Relaxed structures from a DFT study of interstitial N at the Si core of the basal 30° Shockley partial in SiC (P63mc)

They can include metastable forms and reference structures, such as a clean host or a free molecule. Learned potentials proposed many of the starting structures, and made any amorphous part.

The defect in the perfect supercell (C448NSi448, charge +1), relaxed in r2SCAN:
897
Lattice="18.6574 -20.1532 -1.5388 18.6574 20.1532 1.5388 0 0 12.3107" pbc="T T T"
Si 17.758 -17.632 0.018
C 17.771 -15.742 0.007
Si 15.989 -15.113 0.004
Si 21.329 -15.106 0.01
C 15.992 -13.227 0.004
C 21.324 -13.223 0.005
Si 14.213 -12.595 0.002
Si 19.546 -12.591 0.006
Si 24.88 -12.59 0.004
C 14.215 -10.701 0.002
C 19.546 -10.7 0.003
C 24.877 -10.698 0.002
Si 10.661 -10.078 0
Si 15.991 -10.075 0.002
Si 21.323 -10.074 0.003
Si 26.654 -10.076 0
C 10.661 -8.189 0.001
C 15.992 -8.189 0.002
C 21.322 -8.188 0.001
C 26.653 -8.188 -0.002
Si 7.108 -7.56 0
Si 12.438 -7.558 0.001
Si 17.768 -7.557 0.002
Si 23.099 -7.556 0
Si 28.429 -7.558 -0.004
C 7.106 -5.662 0.001
C 12.438 -5.663 0.002
C 17.769 -5.663 0.001
C 23.099 -5.663 -0.002
C 28.428 -5.664 -0.006
Si 5.331 -5.041 0
Si 10.663 -5.04 0.002
Si 15.992 -5.039 0.001
Si 21.322 -5.039 -0.001
Si 26.651 -5.04 -0.004
Si 31.979 -5.044 -0.01
C 10.663 -3.151 0.003
C 15.993 -3.152 0.001
C 21.322 -3.151 -0.001
C 26.651 -3.151 -0.005
C 31.98 -3.153 -0.012
C 5.323 -3.146 0.006
Si 3.544 -2.517 0.01
Si 8.888 -2.52 0.004
Si 14.217 -2.521 0.002
Si 19.546 -2.52 0
Si 24.874 -2.52 -0.003
Si 30.2 -2.522 -0.008
C 3.546 -0.611 0.039
C 8.89 -0.625 0.007
C 14.218 -0.626 0.003
C 19.546 -0.626 0
C 24.875 -0.626 -0.003
C 30.202 -0.627 -0.005
Si 5.35 0.006 0.01
Si 10.669 -0.001 0.004
Si 15.995 -0.003 0.001
Si 21.322 -0.002 -0.001
C 18.603 16.894 1.445
C 15.104 -15.736 1.543
C 13.326 -13.226 1.54
C 18.656 -13.22 1.545
C 23.992 -13.218 1.547
Si 16.878 -12.589 1.543
Si 22.214 -12.589 1.545
C 11.549 -10.701 1.539
C 16.88 -10.698 1.541
C 22.211 -10.698 1.542
Si 13.325 -10.076 1.54
Si 18.657 -10.074 1.542
Si 23.989 -10.074 1.542
C 7.996 -8.19 1.538
C 13.326 -8.188 1.54
C 18.657 -8.188 1.541
C 23.987 -8.188 1.539
C 29.317 -8.19 1.535
Si 9.773 -7.559 1.539
Si 15.103 -7.557 1.54
Si 20.434 -7.556 1.54
Si 25.764 -7.557 1.537
C 9.773 -5.664 1.541
C 15.104 -5.663 1.54
C 20.434 -5.663 1.539
C 25.764 -5.663 1.535
C 31.093 -5.665 1.529
Si 7.998 -5.041 1.541
Si 13.328 -5.04 1.541
Si 18.657 -5.039 1.54
Si 23.986 -5.039 1.537
Si 29.315 -5.041 1.532
C 7.998 -3.151 1.543
C 13.328 -3.152 1.541
C 18.657 -3.151 1.539
C 23.987 -3.151 1.536
C 29.316 -3.152 1.532
Si 6.225 -2.521 1.544
Si 11.553 -2.521 1.542
Si 16.881 -2.52 1.54
Si 22.21 -2.52 1.538
Si 27.538 -2.52 1.534
Si 32.866 -2.522 1.527
C 11.554 -0.626 1.543
C 16.882 -0.626 1.54
C 22.21 -0.626 1.537
C 27.539 -0.626 1.535
C 32.873 -0.626 1.532
Si 8.013 0.001 1.546
Si 13.331 -0.002 1.542
Si 18.658 -0.003 1.539
Si 23.986 -0.002 1.536
Si 29.313 -0.001 1.534
Si 34.644 0.002 1.521
C 8.005 1.891 1.547
C 13.33 1.886 1.541
C 18.658 1.886 1.538
C 23.987 1.887 1.536
C 29.317 1.887 1.536
C 34.647 1.886 1.539
Si 9.783 2.521 1.544
Si 15.107 2.517 1.539
Si 20.435 2.516 1.537
Si 25.763 2.518 1.536
Si 31.09 2.52 1.536
C 4.459 4.441 1.549
C 9.777 4.415 1.542
C 15.105 4.411 1.538
C 20.435 4.411 1.537
C 25.765 4.412 1.537
C 31.095 4.413 1.539
Si 8.003 5.043 1.544
Si 13.329 5.035 1.539
Si 18.658 5.033 1.537
Si 23.987 5.035 1.537
Si 29.316 5.038 1.538
C 7.998 6.929 1.542
C 13.326 6.923 1.538
C 18.657 6.922 1.536
C 23.988 6.924 1.537
C 29.318 6.926 1.538
Si 11.551 7.556 1.539
Si 16.88 7.551 1.536
Si 22.211 7.552 1.536
Si 27.541 7.556 1.538
C 16.879 9.445 1.533
C 22.211 9.448 1.535
C 11.548 9.45 1.537
C 27.541 9.451 1.538
Si 13.325 10.071 1.535
Si 18.656 10.064 1.532
Si 23.988 10.071 1.536
C 13.324 11.961 1.532
C 18.654 11.954 1.528
C 23.988 11.961 1.536
Si 15.1 12.586 1.53
Si 20.435 12.577 1.532
C 15.101 14.485 1.526
C 20.43 14.473 1.532
Si 18.632 15.034 1.493
Si 16.845 17.596 1.501
C 18.643 -18.159 1.601
Si 20.448 -17.588 1.576
C 20.439 -15.714 1.556
Si 18.655 -15.102 1.552
C 6.232 -0.622 1.552
Si 2.908 0.11 1.643
C 2.709 1.961 1.572
Si 4.491 2.565 1.554
Si 18.601 -19.997 1.749
C 1.145 -0.261 1.973
N 19.302 19.095 2.583
Si 19.504 17.412 2.959
Si 17.743 -17.572 3.127
C 17.759 -15.701 3.102
Si 15.98 -15.097 3.086
Si 21.329 -15.099 3.094
C 15.987 -13.216 3.082
C 21.325 -13.218 3.087
Si 14.21 -12.589 3.08
Si 19.546 -12.588 3.085
Si 24.88 -12.589 3.085
C 14.213 -10.698 3.079
C 19.546 -10.697 3.082
C 24.877 -10.698 3.081
Si 10.661 -10.078 3.078
Si 15.99 -10.074 3.08
Si 21.323 -10.073 3.082
Si 26.654 -10.075 3.079
C 10.661 -8.189 3.078
C 15.992 -8.188 3.08
C 21.322 -8.187 3.079
C 26.652 -8.188 3.076
Si 7.109 -7.561 3.078
Si 12.438 -7.558 3.079
Si 17.769 -7.556 3.08
Si 23.099 -7.556 3.078
Si 28.429 -7.559 3.074
C 7.109 -5.665 3.079
C 12.439 -5.664 3.079
C 17.769 -5.663 3.079
C 23.099 -5.663 3.076
C 28.428 -5.664 3.071
Si 5.336 -5.045 3.079
Si 10.663 -5.041 3.08
Si 15.992 -5.039 3.079
Si 21.322 -5.039 3.077
Si 26.651 -5.04 3.073
Si 31.98 -5.043 3.067
C 5.334 -3.155 3.081
C 10.664 -3.152 3.081
C 15.993 -3.151 3.079
C 21.322 -3.151 3.077
C 26.651 -3.151 3.073
C 31.982 -3.152 3.066
Si 3.564 -2.528 3.087
Si 8.89 -2.521 3.083
Si 14.217 -2.521 3.08
Si 19.545 -2.52 3.078
Si 24.874 -2.52 3.075
Si 30.202 -2.521 3.069
C 8.893 -0.625 3.086
C 14.217 -0.626 3.08
C 19.546 -0.626 3.077
C 24.874 -0.626 3.075
C 30.205 -0.625 3.071
C 35.564 -0.603 3.065
Si 5.404 0.006 3.119
Si 10.671 -0.001 3.083
Si 15.994 -0.003 3.079
Si 21.322 -0.002 3.076
Si 26.649 -0.001 3.074
Si 31.977 0.001 3.069
C 5.352 1.897 3.095
C 10.667 1.888 3.083
C 15.994 1.886 3.078
C 21.323 1.886 3.076
C 26.651 1.887 3.074
C 31.982 1.889 3.075
Si 7.129 2.528 3.091
Si 12.444 2.518 3.08
Si 17.77 2.516 3.077
Si 23.099 2.517 3.075
Si 28.426 2.519 3.074
Si 33.753 2.525 3.08
C 7.116 4.42 3.085
C 12.441 4.412 3.079
C 17.77 4.411 3.076
C 23.1 4.412 3.075
C 28.429 4.413 3.076
Si 10.666 5.038 3.081
Si 15.993 5.034 3.077
Si 21.323 5.034 3.075
Si 26.651 5.037 3.076
Si 31.98 5.04 3.078
Si 5.343 5.053 3.091
C 10.662 6.926 3.079
C 15.992 6.922 3.075
C 21.323 6.923 3.075
C 26.653 6.925 3.076
Si 8.887 7.559 3.081
Si 14.215 7.553 3.076
Si 19.546 7.551 3.074
Si 24.876 7.555 3.076
Si 30.205 7.558 3.078
C 14.213 9.448 3.074
C 19.546 9.446 3.072
C 8.884 9.453 3.079
C 24.876 9.45 3.075
Si 10.661 10.075 3.076
Si 15.989 10.067 3.072
Si 21.323 10.067 3.074
Si 26.653 10.074 3.076
C 15.988 11.956 3.07
C 21.323 11.957 3.074
Si 12.436 12.592 3.071
Si 17.764 12.576 3.07
Si 23.102 12.586 3.075
C 17.764 14.471 3.064
C 23.103 14.483 3.077
Si 15.988 15.104 3.066
Si 21.329 15.086 3.076
C 15.99 17.003 3.064
C 21.316 16.99 3.079
C 3.647 -0.628 3.162
C 18.653 -18.254 4.635
Si 20.435 -17.623 4.637
C 15.098 -15.734 4.622
C 20.433 -15.732 4.628
Si 18.657 -15.095 4.635
C 13.324 -13.225 4.618
C 18.659 -13.215 4.627
C 23.99 -13.224 4.623
Si 16.878 -12.588 4.622
Si 22.214 -12.589 4.625
C 11.549 -10.701 4.617
C 16.88 -10.697 4.62
C 22.211 -10.698 4.622
Si 13.325 -10.075 4.618
Si 18.657 -10.074 4.621
Si 23.989 -10.074 4.62
C 7.996 -8.19 4.617
C 13.326 -8.188 4.618
C 18.657 -8.188 4.619
C 23.987 -8.187 4.617
C 29.317 -8.19 4.612
Si 9.774 -7.559 4.618
Si 15.103 -7.557 4.619
Si 20.434 -7.556 4.618
Si 25.764 -7.557 4.615
C 9.774 -5.665 4.619
C 15.104 -5.663 4.618
C 20.434 -5.663 4.617
C 25.763 -5.663 4.612
C 31.092 -5.665 4.606
Si 8 -5.043 4.619
Si 13.328 -5.04 4.619
Si 18.657 -5.039 4.617
Si 23.986 -5.039 4.614
Si 29.315 -5.041 4.609
C 8.001 -3.153 4.621
C 13.328 -3.152 4.619
C 18.657 -3.151 4.617
C 23.986 -3.151 4.614
C 29.315 -3.152 4.608
Si 6.23 -2.523 4.625
Si 11.554 -2.521 4.62
Si 16.881 -2.52 4.618
Si 22.21 -2.52 4.615
Si 27.538 -2.52 4.611
Si 32.871 -2.521 4.601
C 6.256 -0.626 4.649
C 11.554 -0.626 4.622
C 16.881 -0.626 4.618
C 22.21 -0.626 4.615
C 27.539 -0.625 4.611
C 32.871 -0.623 4.605
Si 8.024 0.001 4.635
Si 13.332 -0.002 4.62
Si 18.658 -0.003 4.617
Si 23.985 -0.002 4.614
Si 29.313 -0.001 4.609
Si 34.636 0.009 4.615
C 2.674 1.896 4.636
C 8.008 1.89 4.628
C 13.33 1.886 4.619
C 18.658 1.886 4.616
C 23.987 1.887 4.614
C 29.316 1.888 4.612
C 34.644 1.899 4.623
Si 4.458 2.53 4.633
Si 9.785 2.521 4.624
Si 15.107 2.517 4.617
Si 20.435 2.517 4.615
Si 25.762 2.518 4.613
Si 31.089 2.521 4.614
C 4.447 4.421 4.626
C 9.778 4.415 4.621
C 15.105 4.411 4.616
C 20.435 4.411 4.614
C 25.764 4.413 4.614
C 31.094 4.415 4.617
Si 8.004 5.042 4.624
Si 13.329 5.035 4.617
Si 18.658 5.033 4.615
Si 23.987 5.035 4.614
Si 29.315 5.039 4.615
C 7.998 6.929 4.621
C 13.327 6.924 4.616
C 18.657 6.922 4.614
C 23.988 6.924 4.614
C 29.318 6.926 4.616
Si 11.551 7.556 4.617
Si 16.88 7.551 4.614
Si 22.211 7.553 4.614
Si 27.54 7.557 4.615
C 16.88 9.447 4.611
C 22.212 9.448 4.613
C 11.549 9.451 4.615
C 27.541 9.452 4.616
Si 13.326 10.072 4.613
Si 18.657 10.066 4.611
Si 23.988 10.071 4.615
C 13.325 11.962 4.61
C 18.657 11.956 4.609
C 23.988 11.962 4.615
Si 15.101 12.589 4.608
Si 20.434 12.582 4.613
C 15.101 14.487 4.604
C 20.434 14.48 4.614
Si 18.654 15.088 4.606
C 18.668 16.995 4.581
Si 16.895 17.639 4.592
Si 18.648 -20.144 4.65
C 0.914 -0.622 4.674
Si 2.697 0.011 4.662
C 28.427 -5.664 6.148
Si 31.979 -5.043 6.142
C 26.65 -3.151 6.149
C 31.981 -3.152 6.139
Si 30.202 -2.521 6.145
C 30.202 -0.626 6.146
C 35.535 -0.623 6.145
Si 26.648 -0.001 6.15
Si 31.974 0 6.146
Si 15.991 10.069 6.15
C 15.99 11.96 6.146
Si 12.435 12.592 6.148
Si 17.766 12.585 6.146
C 17.766 14.483 6.142
Si 15.989 15.112 6.139
C 15.998 17.008 6.131
Si 19.551 17.627 6.138
Si 17.759 -17.623 6.17
C 17.766 -15.734 6.168
Si 15.987 -15.109 6.161
Si 21.325 -15.111 6.167
C 15.991 -13.224 6.159
C 21.323 -13.225 6.164
Si 14.212 -12.593 6.157
Si 19.547 -12.59 6.165
Si 24.879 -12.593 6.161
C 14.214 -10.7 6.157
C 19.546 -10.699 6.161
C 24.876 -10.7 6.158
Si 10.661 -10.078 6.156
Si 15.991 -10.075 6.159
Si 21.323 -10.074 6.16
Si 26.654 -10.076 6.156
C 10.661 -8.189 6.157
C 15.992 -8.188 6.158
C 21.322 -8.188 6.157
C 26.652 -8.189 6.153
Si 7.108 -7.56 6.155
Si 12.438 -7.558 6.157
Si 17.769 -7.556 6.158
Si 23.099 -7.556 6.156
Si 28.428 -7.559 6.151
C 7.108 -5.664 6.157
C 12.439 -5.664 6.158
C 17.769 -5.663 6.157
C 23.099 -5.662 6.154
Si 5.333 -5.043 6.157
Si 10.664 -5.041 6.158
Si 15.992 -5.039 6.157
Si 21.322 -5.039 6.155
Si 26.65 -5.04 6.15
C 5.334 -3.151 6.16
C 10.665 -3.152 6.159
C 15.993 -3.152 6.157
C 21.322 -3.151 6.154
Si 3.56 -2.521 6.163
Si 8.891 -2.521 6.162
Si 14.217 -2.521 6.158
Si 19.546 -2.52 6.155
Si 24.873 -2.52 6.152
C 3.57 -0.624 6.186
C 8.899 -0.626 6.171
C 14.218 -0.626 6.159
C 19.546 -0.626 6.155
C 24.873 -0.626 6.152
Si 5.35 0.001 6.177
Si 10.673 -0.001 6.164
Si 15.995 -0.003 6.157
Si 21.322 -0.002 6.154
C 5.338 1.889 6.169
C 10.668 1.887 6.162
C 15.994 1.886 6.156
C 21.323 1.886 6.154
C 26.651 1.887 6.152
C 31.977 1.888 6.153
Si 7.118 2.522 6.166
Si 12.445 2.518 6.159
Si 17.771 2.516 6.155
Si 23.099 2.517 6.153
Si 28.425 2.519 6.152
Si 33.747 2.527 6.16
C 7.111 4.416 6.162
C 12.441 4.412 6.157
C 17.77 4.411 6.154
C 23.1 4.412 6.153
C 28.429 4.414 6.154
Si 5.337 5.043 6.166
Si 10.666 5.038 6.159
Si 15.994 5.034 6.154
Si 21.323 5.034 6.153
Si 26.651 5.037 6.153
Si 31.977 5.042 6.157
C 10.663 6.926 6.157
C 15.992 6.923 6.153
C 21.323 6.923 6.153
C 26.653 6.926 6.154
Si 8.887 7.559 6.159
Si 14.216 7.554 6.154
Si 19.546 7.551 6.152
Si 24.876 7.555 6.154
Si 30.204 7.559 6.156
C 14.214 9.449 6.152
C 19.546 9.446 6.15
C 8.884 9.453 6.156
C 24.877 9.45 6.154
Si 10.661 10.075 6.154
Si 21.323 10.069 6.152
Si 26.653 10.074 6.155
C 21.323 11.96 6.152
Si 23.1 12.591 6.154
C 23.1 14.489 6.155
Si 21.324 15.108 6.153
C 21.325 17.007 6.156
C 18.653 -18.27 7.702
Si 20.433 -17.634 7.706
C 15.101 -15.738 7.698
C 20.434 -15.742 7.705
Si 18.658 -15.116 7.707
C 13.326 -13.227 7.696
C 18.657 -13.229 7.703
C 23.989 -13.226 7.7
Si 16.88 -12.594 7.699
Si 22.213 -12.594 7.702
C 11.55 -10.702 7.695
C 16.881 -10.702 7.697
C 22.211 -10.701 7.699
Si 13.326 -10.077 7.696
Si 18.657 -10.075 7.699
Si 23.988 -10.075 7.697
C 7.996 -8.189 7.694
C 13.326 -8.189 7.696
C 18.657 -8.188 7.697
C 23.987 -8.188 7.694
C 29.316 -8.19 7.689
Si 9.773 -7.559 7.695
Si 15.103 -7.557 7.696
Si 20.434 -7.556 7.696
Si 25.764 -7.557 7.692
C 9.773 -5.664 7.696
C 15.104 -5.664 7.696
C 20.434 -5.663 7.694
C 25.763 -5.663 7.69
C 31.09 -5.666 7.681
Si 7.998 -5.041 7.696
Si 13.328 -5.04 7.697
Si 18.657 -5.039 7.695
Si 23.986 -5.039 7.692
Si 29.313 -5.041 7.685
C 7.998 -3.151 7.699
C 13.328 -3.152 7.697
C 18.657 -3.151 7.695
C 23.987 -3.151 7.691
C 29.313 -3.152 7.683
Si 6.224 -2.521 7.701
Si 11.554 -2.521 7.699
Si 16.881 -2.52 7.695
Si 22.21 -2.52 7.693
Si 27.536 -2.521 7.687
Si 32.863 -2.524 7.678
C 0.892 -0.632 7.688
C 6.226 -0.625 7.713
C 11.556 -0.626 7.702
C 16.882 -0.626 7.695
C 22.21 -0.626 7.693
C 27.535 -0.626 7.688
C 32.861 -0.627 7.681
Si 2.671 0 7.715
Si 8.006 -0.001 7.706
Si 13.333 -0.002 7.699
Si 18.658 -0.003 7.694
Si 23.986 -0.002 7.691
Si 29.308 -0.001 7.685
Si 34.631 0 7.679
C 2.666 1.887 7.71
C 8.001 1.888 7.704
C 13.331 1.886 7.697
C 18.658 1.886 7.694
C 23.987 1.886 7.692
C 29.314 1.887 7.69
C 34.643 1.89 7.694
Si 4.447 2.522 7.707
Si 9.78 2.519 7.7
Si 15.107 2.517 7.695
Si 20.435 2.516 7.693
Si 25.762 2.518 7.691
Si 31.087 2.521 7.691
C 4.443 4.415 7.703
C 9.775 4.413 7.698
C 15.105 4.411 7.694
C 20.435 4.411 7.692
C 25.765 4.413 7.692
C 31.093 4.415 7.695
Si 8.001 5.04 7.7
Si 13.329 5.035 7.695
Si 18.658 5.033 7.692
Si 23.987 5.035 7.692
Si 29.315 5.038 7.694
C 7.997 6.927 7.698
C 13.327 6.924 7.693
C 18.657 6.922 7.691
C 23.988 6.924 7.692
C 29.317 6.926 7.694
Si 11.551 7.556 7.695
Si 16.881 7.552 7.691
Si 22.211 7.553 7.691
Si 27.54 7.557 7.694
C 16.88 9.447 7.689
C 22.212 9.449 7.691
C 11.549 9.451 7.692
C 27.541 9.451 7.694
Si 13.326 10.072 7.69
Si 18.657 10.068 7.688
Si 23.988 10.072 7.692
C 13.325 11.962 7.687
C 18.657 11.958 7.684
C 23.988 11.963 7.692
Si 15.101 12.59 7.683
Si 20.433 12.589 7.689
C 15.1 14.488 7.677
C 20.433 14.488 7.689
Si 18.654 15.105 7.68
C 18.655 16.998 7.669
Si 16.877 17.63 7.676
Si 17.762 -17.649 9.242
C 17.772 -15.755 9.25
Si 15.99 -15.118 9.239
Si 21.323 -15.116 9.244
C 15.994 -13.231 9.237
C 21.323 -13.229 9.241
Si 14.214 -12.597 9.235
Si 19.547 -12.594 9.24
Si 24.88 -12.591 9.236
C 14.216 -10.703 9.235
C 19.546 -10.702 9.237
C 24.877 -10.699 9.235
Si 10.661 -10.078 9.233
Si 15.992 -10.077 9.236
Si 21.323 -10.075 9.236
Si 26.654 -10.076 9.233
C 10.661 -8.189 9.234
C 15.992 -8.189 9.235
C 21.322 -8.188 9.235
C 26.652 -8.188 9.231
Si 7.108 -7.56 9.233
Si 12.438 -7.558 9.235
Si 17.768 -7.557 9.235
Si 23.099 -7.556 9.233
Si 28.429 -7.559 9.229
C 7.107 -5.663 9.235
C 12.438 -5.664 9.235
C 17.769 -5.663 9.234
C 23.099 -5.663 9.231
C 28.428 -5.664 9.226
Si 5.331 -5.042 9.233
Si 10.662 -5.04 9.235
Si 15.993 -5.04 9.235
Si 21.322 -5.039 9.233
Si 26.651 -5.04 9.229
Si 31.975 -5.046 9.218
C 5.329 -3.151 9.238
C 10.662 -3.151 9.237
C 15.993 -3.152 9.235
C 21.322 -3.151 9.232
C 26.651 -3.151 9.228
C 31.972 -3.156 9.214
Si 3.554 -2.522 9.236
Si 8.888 -2.521 9.239
Si 14.217 -2.521 9.236
Si 19.546 -2.52 9.233
Si 24.874 -2.52 9.23
Si 30.196 -2.522 9.221
C 8.889 -0.626 9.243
C 14.219 -0.626 9.236
C 19.546 -0.626 9.233
C 24.874 -0.626 9.23
C 30.192 -0.627 9.221
C 35.52 -0.631 9.209
Si 5.334 0 9.247
Si 10.668 -0.002 9.239
Si 15.995 -0.003 9.235
Si 21.322 -0.002 9.232
Si 26.649 -0.002 9.229
Si 31.959 -0.002 9.215
Si 37.294 -0.003 9.189
C 5.332 1.888 9.245
C 10.666 1.887 9.238
C 15.994 1.886 9.234
C 21.323 1.886 9.231
C 26.651 1.887 9.23
C 31.977 1.887 9.228
Si 7.113 2.52 9.241
Si 12.443 2.518 9.236
Si 17.771 2.516 9.232
Si 23.099 2.517 9.231
Si 28.426 2.519 9.23
Si 33.751 2.523 9.23
C 7.109 4.414 9.239
C 12.44 4.412 9.234
C 17.77 4.411 9.231
C 23.1 4.412 9.231
C 28.429 4.413 9.232
Si 5.334 5.04 9.241
Si 10.665 5.037 9.235
Si 15.993 5.034 9.232
Si 21.323 5.034 9.231
Si 26.651 5.037 9.231
Si 31.98 5.039 9.234
C 10.662 6.925 9.234
C 15.992 6.922 9.23
C 21.323 6.922 9.23
C 26.653 6.925 9.232
Si 8.887 7.558 9.235
Si 14.216 7.553 9.231
Si 19.546 7.551 9.229
Si 24.876 7.555 9.231
Si 30.205 7.558 9.233
C 14.214 9.448 9.229
C 19.547 9.445 9.226
C 8.884 9.452 9.233
C 24.877 9.451 9.231
Si 10.661 10.074 9.231
Si 15.991 10.068 9.227
Si 21.323 10.07 9.228
Si 26.653 10.074 9.232
C 15.989 11.958 9.222
C 21.322 11.961 9.228
Si 12.434 12.591 9.225
Si 17.765 12.583 9.22
Si 23.1 12.591 9.231
C 17.763 14.48 9.212
C 23.098 14.489 9.233
Si 15.985 15.105 9.216
Si 21.322 15.108 9.23
C 15.984 16.997 9.21
C 21.321 17.001 9.233
Si 19.542 17.622 9.212
C 3.552 -0.626 9.258
C 0.868 -0.65 10.698
C 32.836 -0.632 10.747
Si 34.59 -0.005 10.725
Si 18.648 15.093 10.749
C 18.643 16.984 10.737
Si 16.866 17.622 10.747
C 18.666 -18.336 10.809
Si 20.444 -17.645 10.786
C 20.431 -15.75 10.786
C 15.102 -15.742 10.776
Si 18.658 -15.113 10.783
C 13.327 -13.228 10.773
C 18.658 -13.229 10.778
C 23.991 -13.22 10.775
Si 16.88 -12.595 10.776
Si 22.214 -12.591 10.777
C 11.55 -10.702 10.772
C 16.881 -10.702 10.775
C 22.212 -10.699 10.775
Si 13.326 -10.078 10.773
Si 18.657 -10.075 10.775
Si 23.989 -10.075 10.774
C 7.995 -8.189 10.772
C 13.326 -8.19 10.773
C 18.657 -8.189 10.774
C 23.987 -8.188 10.772
C 29.317 -8.19 10.768
Si 9.773 -7.559 10.773
Si 15.103 -7.557 10.774
Si 20.434 -7.556 10.773
Si 25.764 -7.557 10.77
C 9.772 -5.663 10.774
C 15.104 -5.664 10.773
C 20.434 -5.663 10.772
C 25.764 -5.663 10.768
C 31.093 -5.666 10.762
Si 7.997 -5.041 10.774
Si 13.328 -5.04 10.774
Si 18.657 -5.039 10.773
Si 23.987 -5.039 10.77
Si 29.315 -5.041 10.764
C 7.995 -3.15 10.777
C 13.328 -3.152 10.774
C 18.658 -3.151 10.772
C 23.987 -3.151 10.769
C 29.315 -3.152 10.764
Si 6.219 -2.521 10.778
Si 11.553 -2.521 10.775
Si 16.881 -2.52 10.773
Si 22.21 -2.52 10.771
Si 27.537 -2.521 10.767
Si 32.852 -2.529 10.75
C 6.221 -0.624 10.784
C 11.554 -0.626 10.777
C 16.882 -0.626 10.773
C 22.21 -0.626 10.771
C 27.538 -0.626 10.768
Si 2.651 -0.002 10.791
Si 8.004 0 10.78
Si 13.331 -0.002 10.775
Si 18.659 -0.003 10.772
Si 23.986 -0.002 10.769
Si 29.311 -0.002 10.766
C 2.663 1.882 10.787
C 8.001 1.888 10.779
C 13.33 1.886 10.774
C 18.658 1.886 10.771
C 23.987 1.886 10.77
C 29.316 1.886 10.768
C 34.64 1.882 10.768
Si 4.447 2.522 10.783
Si 9.78 2.519 10.776
Si 15.107 2.517 10.772
Si 20.435 2.516 10.77
Si 25.763 2.518 10.769
Si 31.089 2.519 10.769
C 4.443 4.414 10.782
C 9.776 4.413 10.775
C 15.105 4.411 10.771
C 20.435 4.411 10.77
C 25.765 4.412 10.77
C 31.094 4.413 10.772
Si 8.002 5.04 10.775
Si 13.329 5.035 10.772
Si 18.658 5.033 10.77
Si 23.987 5.035 10.77
Si 29.316 5.037 10.771
C 7.998 6.927 10.774
C 13.327 6.923 10.77
C 18.658 6.922 10.768
C 23.988 6.924 10.77
C 29.318 6.925 10.772
Si 11.551 7.556 10.772
Si 16.88 7.551 10.768
Si 22.211 7.553 10.769
Si 27.541 7.556 10.771
C 11.548 9.45 10.77
C 16.879 9.446 10.766
C 22.211 9.448 10.767
C 27.542 9.451 10.771
Si 13.324 10.07 10.768
Si 18.658 10.063 10.763
Si 23.988 10.072 10.769
C 13.322 11.959 10.764
C 18.657 11.95 10.757
C 23.988 11.963 10.77
Si 15.097 12.584 10.759
Si 20.433 12.586 10.766
C 15.093 14.479 10.751
C 20.43 14.485 10.767
Si 37.177 -0.06 12.122
C 35.451 -0.65 12.248
Si 26.649 -0.002 12.307
Si 31.973 -0.003 12.302
C 5.34 1.895 12.323
C 10.666 1.887 12.315
C 15.994 1.886 12.311
C 21.323 1.886 12.309
C 26.652 1.887 12.308
C 31.981 1.885 12.308
Si 7.122 2.525 12.317
Si 12.444 2.518 12.313
Si 17.77 2.516 12.31
Si 23.099 2.517 12.308
Si 28.427 2.518 12.308
Si 33.753 2.519 12.309
C 7.113 4.417 12.316
C 12.44 4.412 12.311
C 17.77 4.411 12.309
C 23.1 4.412 12.308
C 28.429 4.413 12.309
Si 10.666 5.038 12.313
Si 15.993 5.034 12.309
Si 21.323 5.034 12.308
Si 26.652 5.036 12.309
Si 31.98 5.038 12.311
Si 5.341 5.051 12.314
C 10.662 6.926 12.311
C 15.992 6.922 12.308
C 21.323 6.923 12.308
C 26.653 6.925 12.309
Si 8.887 7.559 12.313
Si 14.214 7.552 12.309
Si 19.546 7.551 12.307
Si 24.876 7.555 12.309
Si 30.206 7.557 12.311
C 14.211 9.446 12.307
C 19.546 9.445 12.304
C 8.884 9.452 12.311
C 24.876 9.45 12.308
Si 10.661 10.075 12.309
Si 15.987 10.064 12.305
Si 21.323 10.067 12.305
Si 26.653 10.074 12.31
C 15.983 11.95 12.3
C 21.323 11.957 12.304
Si 12.435 12.591 12.303
Si 17.759 12.565 12.29
Si 23.099 12.59 12.308
C 17.749 14.448 12.272
C 23.097 14.489 12.31
Si 15.978 15.093 12.287
Si 21.321 15.104 12.308
C 15.969 16.984 12.277
C 21.317 17.003 12.313
Si 19.532 17.596 12.268
